Task: estimate the r²SCAN result for CaGa2Pt2Sr (P-3m1, no. 164).
Answer: closest Pt–Ga contact distance 2.51 angstrom, closest Ca–Pt contact distance 3.13 angstrom and closest Sr–Ga contact distance 3.36 angstrom

Q: What does r²SCAN give for O8Sn3Sr2 (P6_3mc, no. 186)?
A: The closest Sn–O contact distance is 2.05 angstrom and the closest Sr–O contact distance is 2.32 angstrom.

Task: estimate the r²SCAN result for Er(SeO3)F (P21/c).
Answer: closest Se–O contact distance 1.68 angstrom and closest Er–F contact distance 2.16 angstrom

Q: What does r²SCAN give for As2Cu3O8 (P-1, no. 2)?
A: The closest As–O contact distance is 1.66 angstrom and the closest Cu–O contact distance is 1.91 angstrom.

Task: estimate the r²SCAN result for As2Pd (Pnnm, no. 58).
Answer: As–As nearest-neighbor distance 2.43 angstrom and closest Pd–As contact distance 2.49 angstrom

Q: What does r²SCAN+rVV10 give for BaFGaSb (P4/nmm, no. 129)?
A: The closest Ba–F contact distance is 2.70 angstrom and the closest Ga–Sb contact distance is 2.77 angstrom.

Task: estimate the r²SCAN result for V2CrPd6 (Fmmm).
Answer: closest V–Pd contact distance 2.68 angstrom and closest Cr–Pd contact distance 2.69 angstrom

Task: estimate the r²SCAN result for LaPt2Zn3 (C2/m, no. 12).
Answer: closest Pt–Zn contact distance 2.52 angstrom and closest La–Pt contact distance 3.10 angstrom

Q: What does r²SCAN give for Ba2SrCa7 (Cmmm)?
A: The Ca–Ca nearest-neighbor distance is 3.74 angstrom, the Ba–Ba nearest-neighbor distance is 3.93 angstrom and the Sr–Sr nearest-neighbor distance is 3.93 angstrom.

Q: What does r²SCAN+rVV10 give for CrGeSe3Tl (P2_1/m, no. 11)?
A: The closest Ge–Se contact distance is 2.45 angstrom, the closest Cr–Se contact distance is 2.50 angstrom and the closest Tl–Se contact distance is 3.18 angstrom.

Task: estimate the r²SCAN result for MnNbTa (I4mm, no. 107).
Answer: closest Ta–Mn contact distance 2.65 angstrom and closest Nb–Mn contact distance 2.66 angstrom

Q: What does r²SCAN give for Al2GaV (I4/mmm, no. 139)?
A: The Al–Al nearest-neighbor distance is 2.63 angstrom and the closest V–Ga contact distance is 2.63 angstrom.

Task: estimate the r²SCAN+U result for CeNa2O4V (P2/m, no. 10).
Answer: closest V–O contact distance 2.16 angstrom, closest Ce–O contact distance 2.22 angstrom and closest Na–O contact distance 2.38 angstrom

Task: estimate the r²SCAN result for Rh5SiSn (P4/mmm, no. 123).
Answer: closest Rh–Si contact distance 2.42 angstrom, Rh–Rh nearest-neighbor distance 2.70 angstrom and closest Rh–Sn contact distance 2.75 angstrom

Task: estimate the r²SCAN result for Mo2Ga3Al4 (C2/m).
Answer: closest Mo–Ga contact distance 2.59 angstrom, Al–Al nearest-neighbor distance 2.64 angstrom and Ga–Ga nearest-neighbor distance 2.64 angstrom

Task: estimate the r²SCAN+rVV10 result for BaBi2US6 (R-3).
Answer: closest U–S contact distance 2.71 angstrom, closest Bi–S contact distance 2.74 angstrom and closest Ba–S contact distance 3.11 angstrom